Simulation summary

compound	symmetry	theory	result
tetragonal In2Sn2Bi	I4/mmm, no. 139	r2SCAN+rVV10	avg. Bader charge (In) 0.16 e; avg. Bader charge (Sn) -0.06 e; avg. Bader charge (Bi) -0.19 e
tetragonal Y2Rh5Zn2Sb	P4/mbm, no. 127	r2SCAN meta-GGA	avg. Bader charge (Y) 1.75 e; avg. Bader charge (Rh) -0.78 e; avg. Bader charge (Zn) 0.06 e; avg. Bader charge (Sb) 0.26 e
rhombohedral BiAm3Ru4O14	R-3m, no. 166	r2SCAN meta-GGA	avg. Bader charge (Bi) 1.95 e; avg. Bader charge (Am) 2.14 e; avg. Bader charge (Ru) 1.85 e; avg. Bader charge (O) -1.13 e
hexagonal CoNi3Rh3	P6_3/m, no. 176	r2SCAN meta-GGA	avg. Bader charge (Co) 0.40 e; avg. Bader charge (Ni) 0.10 e; avg. Bader charge (Rh) -0.24 e
orthorhombic Ca2CuAlO5	Ima2, no. 46	r2SCAN meta-GGA	avg. Bader charge (Ca) 1.59 e; avg. Bader charge (Cu) 1.40 e; avg. Bader charge (Al) 2.55 e; avg. Bader charge (O) -1.43 e
monoclinic C13H18N4O3	C2/c, no. 15	r2SCAN+rVV10	avg. Bader charge (C) 0.37 e; avg. Bader charge (H) 0.24 e; avg. Bader charge (O) -1.28 e; avg. Bader charge (N) -1.32 e
orthorhombic BaCeAuSe3	Cmcm, no. 63	r2SCAN+rVV10	avg. Bader charge (Ba) 1.46 e; avg. Bader charge (Ce) 1.79 e; avg. Bader charge (Au) -0.23 e; avg. Bader charge (Se) -1.01 e
monoclinic CuZn5Ga	C2/c, no. 15	r2SCAN meta-GGA	avg. Bader charge (Cu) -0.19 e; avg. Bader charge (Zn) 0.06 e; avg. Bader charge (Ga) -0.11 e
tetragonal Ba2Pd4Ga3Si	P-4m2, no. 115	r2SCAN meta-GGA	avg. Bader charge (Ba) 1.26 e; avg. Bader charge (Pd) -0.82 e; avg. Bader charge (Ga) 0.22 e; avg. Bader charge (Si) 0.09 e
Rh4ZnSi2	P4/mmm	r2SCAN meta-GGA	avg. Bader charge (Rh) -0.58 e; avg. Bader charge (Zn) 0.58 e; avg. Bader charge (Si) 0.88 e
monoclinic Ca2GeSe4	P2_1, no. 4	r2SCAN+rVV10	avg. Bader charge (Ca) 1.52 e; avg. Bader charge (Ge) 1.02 e; avg. Bader charge (Se) -1.02 e
tetragonal SmBi2O4Br	P4/mmm, no. 123	r2SCAN meta-GGA	avg. Bader charge (Sm) 2.25 e; avg. Bader charge (Bi) 1.87 e; avg. Bader charge (O) -1.31 e; avg. Bader charge (Br) -0.72 e